DFT results

Calculations on Cs4HgP2 [R-3m, #166] with HSE06 yield a calculated band gap of 1.33 eV.